{"compound": "a-InGaZnO4 model prepared by cooling at 3 K/ps", "system": "O vacancy (charge +1)", "method": "r2SCAN meta-GGA", "remark": "not checked against measurements; a learned potential made the glass; such forms are almost never the stable ones; some sites may ionize in a larger cell", "rms width of the whole ESR spectrum from In, Ga and H hyperfine splittings (mean of 30 sites) [mT]": 178.8, "total In, Ga and H hyperfine broadening of the ESR signal (1σ), lowest of 30 sites [mT]": 45.0, "standard deviation σ of the entire electron paramagnetic resonance spectrum due to indium, gallium and hydrogen hyperfine splittings, largest of 30 sites [mT]": 646.5, "1σ spread over 30 sites in the rms width of the full EPR spectrum due to In, Ga and H hyperfine splittings [mT]": 159.2}